Calculated properties

At the WC level, C$_{3}$TaV$_{2}$ in #187 shows a calculated band gap of 0.00 eV.

According to HSE06, CoPtSe4 in P2/m has a calculated band gap of 0.00 eV.

At the r2SCAN level, AsLaPd in #216 shows a calculated band gap of 0.72 eV.

At the DSH level, MgSnO$_{3}$ (magnesium metastannate) in #11 (-2.4% uniaxial strain along [010]) shows a calculated band gap of 6.02 eV. Experiment gives MgSnO3 (phase not stated) an optical gap of 3.38 eV (film, direct allowed, spray-deposited from 1:1 Mg:Sn solution, annealed at 500 C, Tauc plot).

According to r2SCAN, Al$_{2}$Se$_{2}$Te in #109 (-1.5% uniaxial strain along [100]) has a calculated band gap of 2.91 eV.

At the r2SCAN+rVV10 level, Pt$_{2}$S$_{3}$Se$_{3}$Ta in #156 shows a calculated band gap of 0.00 eV.

According to rev-vdW-DF2, MgPt$_{2}$Si$_{2}$ in #12 has a calculated band gap of 0.00 eV.

At the HISS level, AlCu$_{4}$Rh in #123 shows a calculated band gap of 0.00 eV.

According to HSE06, AgGaO$_{8}$Se$_{2}$ in #12 (on the lattice of AgInSe2O8) has a calculated band gap of 2.96 eV.

At the HSEsol level, Al$_{2}$CLa$_{6}$O in #225 shows a calculated band gap of 0.00 eV.

At the HSE06 level, Ba2Sr2Ti2Se5S3 in P1 shows a calculated band gap of 2.93 eV.

At the LDA level, BiSb3O8 in C2 (+3% biaxial strain in the (001) plane) shows a calculated band gap of 2.07 eV.